Calculated properties

Formula  Space group  Case  Method  Remark  Result
ScTa2Ru  Immm  (100) slab, film thickness 9.5 Å  PBEsol  -  density of electronic states g(E) within roughly 0.2 eV on either side of the Fermi level 1.037 states/eV per atom
WMoRh2Co4  Amm2  -  PBEsol  -  density of electronic states g(E) within roughly 0.4 eV on either side of the Fermi level 0.829 states/eV per atom; spin polarization near E_F -2.22 %; maximum local spin moment 0.516 μB
Au6GeBi2  P-3m1  -  HSE06  -  density of electronic states g(E) within roughly 0.2 eV on either side of the Fermi level 0.249 states/eV per atom
MgSnSi2O6  R3  -  r2SCAN+D3(BJ)  -  hole effective mass (harmonic mean over directions) 1.124 m0
GaAlSb2  C222  -  PBEsol  -  formation enthalpy 0.03 eV atom⁻¹
Zr4AlC2Sb  P-6m2  neutral Zr antisite on the Sb site, 32 atoms/cell  PBEsol  -  density of electronic states g(E) within roughly 0.4 eV on either side of the Fermi level 0.505 states/eV per atom
R-Nb2O5  -  Se-for-O substitution (next to 3 Nb), 1/30 substitution  LDA  doubtful: it includes the strain energy of another functional's geometry  substitutional energy 5.14 eV
Sc9SbGe6  P1  pair in the middle configuration  HSE06  -  density of electronic states g(E) within roughly 0.4 eV on either side of the Fermi level 0.434 states/eV per atom